Q: What does DFT (r2SCAN) give for ceria (CeO2) [Fm-3m] (+2.25% biaxial strain in the (001) plane, other dimensions held)?
A: The average nearest-neighbor distance is 2.389 Å, the shortest bond length from Ce to its first coordination sphere is 2.389 Å and the first-shell Ce bond distance (max.) is 2.389 Å.

Task: estimate the DFT-PBEsol result for BV2 [P-3m1] (on the lattice of CV2).
Answer: average nearest-neighbor distance 2.062 Å and mean distance between the boron site and the 6 closest atoms 2.062 Å

Q: What does DFT-PBEsol give for ZnSe (zinc monoselenide) (+2% uniaxial strain along [111], other dimensions held)?
A: The average nearest-neighbor distance is 2.451 Å, the shortest bond length from Se to its first coordination sphere is 2.451 Å and the first-shell Se bond distance (max.) is 2.465 Å.

Task: estimate the DFT-PBEsol result for TiN (titanium(III) nitride) (on the lattice of TiC).
Answer: average nearest-neighbor distance 2.147 Å and mean distance between the nitrogen site and the 6 closest atoms 2.147 Å

Q: What does DFT-PBEsol give for AlGaP2 [P3m1] (on the lattice of InAlP2)?
A: The average nearest-neighbor distance is 2.452 Å and the mean distance between the gallium site and the 4 closest atoms is 2.457 Å.

Task: estimate the DFT-PBEsol result for zinc-blende GaSb [F-43m] (+1.5% biaxial strain in the (110) plane, other dimensions held).
Answer: average nearest-neighbor distance 2.667 Å, shortest bond length from Sb to its first coordination sphere 2.667 Å and first-shell Sb bond distance (max.) 2.677 Å

Q: What does DFT-PBEsol give for PbFCl-type lanthanum sulfofluoride (+3% biaxial strain in the (001) plane, other dimensions held)?
A: The average nearest-neighbor distance is 2.705 Å, the shortest bond length from F to its first coordination sphere is 2.601 Å and the first-shell F bond distance (max.) is 3.162 Å.

Task: estimate the DFT-PBEsol result for AlSb (aluminium antimonide) (+1.8% shear strain between [001] and [110]).
Answer: average nearest-neighbor distance 2.657 Å, shortest bond length from Sb to its first coordination sphere 2.657 Å and first-shell Sb bond distance (max.) 2.674 Å

Q: What does DFT-PBEsol give for Ga2InP3 [I-4m2] (on the lattice of InGa2As3)?
A: The average nearest-neighbor distance is 2.492 Å and the mean distance between the phosphorus site and the 4 closest atoms is 2.516 Å.

Q: What does DFT-PBEsol give for SrAl2Ge2 [P-3m1] (on the lattice of CaAl2Ge2)?
A: The average nearest-neighbor distance is 2.623 Å and the mean distance between the strontium site and the 6 closest atoms is 3.039 Å.

Q: What does DFT-PBEsol give for GaInN4Sb2 [I-4] (on the lattice of InGaAl2N4)?
A: The average nearest-neighbor distance is 1.890 Å and the mean distance between the antimony site and the 4 closest atoms is 2.045 Å.

Task: estimate the DFT-PBEsol result for AlBP2 [P3m1] (+1% biaxial strain in the (11-20) plane, other dimensions held).
Answer: average nearest-neighbor distance 2.091 Å, shortest bond length from P to its first coordination sphere 1.991 Å and first-shell P bond distance (max.) 2.400 Å

Q: What does DFT-PBEsol give for hcp Ag [P63/mmc] (+1% biaxial strain in the (0001) plane, other dimensions held)?
A: The average nearest-neighbor distance is 2.878 Å, the shortest bond length from Ag to its first coordination sphere is 2.878 Å and the first-shell Ag bond distance (max.) is 2.900 Å.

Task: estimate the DFT-PBEsol result for CaSe (calcium monoselenide) [Fm-3m] (on the lattice of CaS).
Answer: average nearest-neighbor distance 2.816 Å and mean distance between the selenium site and the 6 closest atoms 2.816 Å

Task: estimate the DFT-PBEsol result for RbBr [Fm-3m] (on the lattice of RbCl).
Answer: average nearest-neighbor distance 3.273 Å and mean distance between the bromine site and the 6 closest atoms 3.273 Å

Task: estimate the DFT-PBEsol result for ZnCO3 (zinc(II) carbonate) [R-3c] (on the lattice of CdCO3).
Answer: average nearest-neighbor distance 1.505 Å and mean distance between the zinc site and the 6 closest atoms 2.289 Å

Q: What does DFT-PBEsol give for LiZnAs (lithium zinc arsenide) [F-43m] (on the lattice of LiZnP)?
A: The average nearest-neighbor distance is 2.457 Å and the mean distance between the arsenic site and the 8 closest atoms is 2.457 Å.

Q: What does DFT-PBEsol give for B11 AgTi [P4/nmm] (+3% biaxial strain in the (001) plane, other dimensions held)?
A: The average nearest-neighbor distance is 2.870 Å, the shortest bond length from Ag to its first coordination sphere is 2.938 Å and the first-shell Ag bond distance (max.) is 2.953 Å.

Q: What does DFT-PBEsol give for Mn2B (dimanganese boride) [I4/mcm] (on the lattice of Ni2B)?
A: The average nearest-neighbor distance is 2.117 Å and the mean distance between the manganese site and the 15 closest atoms is 2.440 Å.

Task: estimate the DFT-PBEsol result for SrS (strontium monosulfide) [Fm-3m] (on the lattice of BaS).
Answer: average nearest-neighbor distance 3.176 Å and mean distance between the strontium site and the 6 closest atoms 3.176 Å

Task: estimate the DFT (r2SCAN) result for Mg2Si [Fm-3m] (-2.25% biaxial strain in the (001) plane, other dimensions held).
Answer: average nearest-neighbor distance 2.699 Å, shortest bond length from Si to its first coordination sphere 2.699 Å and first-shell Si bond distance (max.) 2.699 Å

Task: estimate the DFT-PBEsol result for GeC (germanium carbide) [R-3m] (+3% uniaxial strain along [1-100], other dimensions held).
Answer: average nearest-neighbor distance 1.788 Å, shortest bond length from Ge to its first coordination sphere 2.017 Å and first-shell Ge bond distance (max.) 2.043 Å

Task: estimate the DFT-PBEsol result for Hf2NbC2N [I4mm] (on the lattice of Hf2ZrC2N).
Answer: average nearest-neighbor distance 2.270 Å and mean distance between the niobium site and the 6 closest atoms 2.295 Å

Task: estimate the DFT-PBEsol result for MgZnSe2 [R-3m] (+2% biaxial strain in the (0001) plane, other dimensions held).
Answer: average nearest-neighbor distance 2.700 Å, shortest bond length from Mg to its first coordination sphere 2.758 Å and first-shell Mg bond distance (max.) 2.758 Å

Task: estimate the DFT-PBEsol result for C2MoTa [P-3m1] (on the lattice of TaNbC2).
Answer: average nearest-neighbor distance 2.258 Å and mean distance between the molybdenum site and the 6 closest atoms 2.250 Å

Q: What does DFT (r2SCAN) give for B2NAs [P-4m2] (+2% biaxial strain in the (001) plane, other dimensions held)?
A: The average nearest-neighbor distance is 1.811 Å, the shortest bond length from As to its first coordination sphere is 1.993 Å and the first-shell As bond distance (max.) is 1.993 Å.

Q: What does DFT-PBEsol give for PtSbSc [F-43m] (on the lattice of ScNiSb)?
A: The average nearest-neighbor distance is 2.614 Å and the mean distance between the platinum site and the 8 closest atoms is 2.614 Å.

Task: estimate the DFT (r2SCAN) result for ScAlN2 [P4/nmm] (+2.4% biaxial strain in the (001) plane, other dimensions held).
Answer: average nearest-neighbor distance 2.002 Å, shortest bond length from Sc to its first coordination sphere 2.127 Å and first-shell Sc bond distance (max.) 2.353 Å

Q: What does DFT (r2SCAN) give for Hg2Y [P6/mmm] (on the lattice of LaHg2)?
A: The average nearest-neighbor distance is 3.074 Å and the mean distance between the yttrium site and the 14 closest atoms is 3.466 Å.

Q: What does DFT-PBEsol give for ZnTe (zinc telluride) (-3.6% biaxial strain in the (001) plane, other dimensions held)?
A: The average nearest-neighbor distance is 2.563 Å, the shortest bond length from Te to its first coordination sphere is 2.563 Å and the first-shell Te bond distance (max.) is 2.563 Å.

Q: What does DFT-PBEsol give for AgBaSb [P6_3/mmc] (on the lattice of BaAgBi)?
A: The average nearest-neighbor distance is 3.109 Å and the mean distance between the antimony site and the 3 closest atoms is 2.841 Å.

Q: What does DFT-PBEsol give for SiTa3 [Pm-3n] (on the lattice of V3Si)?
A: The average nearest-neighbor distance is 2.393 Å and the mean distance between the tantalum site and the 14 closest atoms is 2.702 Å.